Computed values

Calculations on RbIrPoO₆ (P312) with DFT (r2SCAN) yield a sizes of spin moments (with spin-orbit coupling, Ir) of 0.80 μB.
With DFT (r2SCAN), we obtain for Ta2Nb3Mo3 (Immm) a width of hyperbolic range of 0.00 eV and a mean interband ε2 from 800 to 2500 nm of 41.